Computed values

rutile SnO2 [P42/mnm], Cl on O's site, charge +1 / HSE (remark: its small supercell probably lowers the symmetry; rough, as an atom is too loosely held to be harmonic) / smallest eigenvalue of the on-site force-constant matrix of Cl 0.9 eV/Å² / middle eigenvalue of the on-site force-constant matrix of Cl 13.2 eV/Å² / maximum principal value of the onsite force-constant tensor Φ_ii of the chlorine atom 25.8 eV/Å²